First-principles data

Calculations on a Ga atom (bonded to 4 O; 3.07 Å from the defect) at an O vacancy (charge +2; the missing O was bonded to 1 In, 2 Ga and 1 Zn; nearest metals Zn at 2.3 Å, In at 2.6 Å, Ga at 2.8 Å, Ga at 2.9 Å and Ga at 3.1 Å) in amorphous In-Ga-Zn-O (In:Ga:Zn = 1:3:6) with HSE06 on r²SCAN geometries (remark: such values missed their lab check; a learned potential made the glass; the sign means little, as η is near 1) yield a ⁷¹Ga C_Q of 9.9 MHz.
Calculations on a Ga atom (bonded to 4 O at 1.81 to 1.88 Å) (the highest in coupling of 4 such) in reduced-density amorphous InGaZnO4 (ρ = 5.24 g cm⁻³) (pristine, quenched model 3) with LAK on r²SCAN geometries (remark: such values missed their lab check; a learned potential made the glass; the sign means little, as η is near 1) yield a ⁷¹Ga C_Q of 14.3 MHz.
With r2SCAN meta-GGA, we obtain for a Ga atom (bonded to 5 O; 2.78 Å from the defect) at interstitial H (charge +1; as a hydroxyl; nearest metals Ga at 2.4 Å, Ga at 2.4 Å, Ga at 2.7 Å, Ga at 2.8 Å and Ga at 3.0 Å) in amorphous In-Ga oxide (In:Ga = 1:2) (remark: such values missed their lab check; a learned potential made the glass; includes a lasting rearrangement of the glass) a ⁷¹Ga C_Q of 22.2 MHz and an EFG tensor asymmetry of 0.24.
Calculations on a Ga atom (bonded to 5 O at 1.81 to 2.10 Å) in a-GaZnO (Ga:Zn = 5:1) (pristine, quenched model 2) with r2SCAN meta-GGA (remark: such values missed their lab check; a learned potential made the glass) yield a ⁷¹Ga C_Q of -18.8 MHz and an EFG tensor asymmetry of 0.36.
Calculations on a Ga atom (bonded to 5 O; to 4 O without the defect; 2.76 Å from the defect) at interstitial H (charge -1; as H on metal; nearest metals Ga at 1.6 Å, Ga at 2.4 Å, Zn at 2.4 Å, Ga at 2.8 Å and Zn at 2.9 Å) in amorphous In-Ga-Zn-O (In:Ga:Zn = 1:3:2) with HSE06 on r²SCAN geometries (remark: such values missed their lab check; a learned potential made the glass; usually not the lowest form at this charge; includes a lasting rearrangement of the glass) yield a ⁷¹Ga C_Q of 22.5 MHz.
Calculations on a Ga atom (bonded to 5 O at 1.89 to 2.03 Å) in amorphous In-Ga-Zn-O (In:Ga:Zn = 1:2:1) (pristine, quenched model 2) with HSE06 on r²SCAN geometries (remark: such values missed their lab check; a learned potential made the glass) yield a ⁷¹Ga C_Q of -19.2 MHz.
Calculations on a Ga atom (bonded to 4 O at 1.85 to 1.87 Å) in amorphous Ga2O3 (a-Ga2O3) (pristine, quenched model 2) with r²SCAN with semicore states (remark: such values missed their lab check; a learned potential made the glass) yield a ⁷¹Ga C_Q of 11.0 MHz.
Calculations on a Ga atom (bonded to 4 O; 3.92 Å from the defect) at an O vacancy holding one H (charge -1; as H on metal; the missing O was bonded to 3 Ga; nearest metals Ga at 1.6 Å, In at 1.8 Å, Ga at 2.1 Å, Ga at 3.1 Å and Ga at 3.4 Å) in a-InGaO (In:Ga = 1:5) with HSE06 on r²SCAN geometries (remark: such values missed their lab check; a learned potential made the glass; metals trap two of the electrons, and in HSE06 such forms are almost never as stable as charge +1) yield a ⁷¹Ga C_Q of 9.6 MHz.
With HSE06 on r²SCAN geometries, we obtain for a Ga atom (bonded to 4 O at 1.81 to 1.92 Å) in a-GaZnO (Ga:Zn = 1:1) (pristine, quenched model 1) (remark: such values missed their lab check; a learned potential made the glass) a ⁷¹Ga C_Q of -20.7 MHz.
Calculations on a Ga atom (bonded to 4 O; 3.81 Å from the defect) at an O vacancy holding one H (charge +1; as H on metal; the missing O was bonded to 3 In and 1 Ga; nearest metals In at 1.9 Å, In at 2.2 Å, In at 2.6 Å, Ga at 2.7 Å and In at 3.8 Å) in amorphous In-Ga-Zn-O (In:Ga:Zn = 3:2:1) with LAK on r²SCAN geometries (remark: such values missed their lab check; a learned potential made the glass) yield a ⁷¹Ga C_Q of -23.8 MHz.
Calculations on a Ga atom (bonded to 4 O at 1.82 to 1.90 Å) (the 3rd highest in coupling of 3 such) in amorphous In-Ga-Zn-O (In:Ga:Zn = 1:4:1) (pristine, quenched model 1) with HSE06 on r²SCAN geometries (remark: such values missed their lab check; a learned potential made the glass) yield a ⁷¹Ga C_Q of -18.1 MHz.
Calculations on a Ga atom (bonded to 4 O at 1.84 to 1.89 Å) in amorphous In-Ga-Zn-O (In:Ga:Zn = 1:1:2) (pristine, quenched model 5) with r2SCAN meta-GGA (remark: such values missed their lab check; a learned potential made the glass) yield a ⁷¹Ga C_Q of -8.8 MHz and an EFG tensor asymmetry of 0.85.
With HSE06 on r²SCAN geometries, we obtain for a Ga atom (bonded to 4 O; 2.34 Å from the defect) at interstitial H (charge -1; as a hydroxyl; nearest metals Ga at 2.3 Å, Ga at 2.4 Å, Zn at 2.6 Å, Zn at 2.6 Å and Zn at 2.6 Å) in amorphous In-Ga-Zn oxide (In:Ga:Zn = 2:1:1) (remark: such values missed their lab check; a learned potential made the glass; it may ionize in a larger cell; metals trap two of the electrons, and in HSE06 such forms are almost never as stable as charge +1) a ⁷¹Ga C_Q of 21.5 MHz.
With r2SCAN meta-GGA, we obtain for a Ga atom (neighbours O at 1.80, 1.90, 1.90, 1.97 and 2.00 Å; nearest metal Ga at 2.87 Å; 2.33 Å from the defect) at interstitial H (charge +1; as a hydroxyl; nearest metals Ga at 2.3 Å, Ga at 2.5 Å, Ga at 2.5 Å, In at 2.6 Å and Zn at 3.0 Å) in amorphous In-Ga-Zn oxide (In:Ga:Zn = 2:2:1) (remark: such values missed their lab check; a learned potential made the glass) a ⁷¹Ga C_Q of 17.8 MHz and an EFG tensor asymmetry of 0.67.
Calculations on a Ga atom (bonded to 4 O at 1.85 to 1.89 Å) in a-GaZnO (Ga:Zn = 2:1) (pristine, quenched model 1) with r²SCAN with semicore states (remark: such values missed their lab check; a learned potential made the glass) yield a ⁷¹Ga C_Q of -10.1 MHz.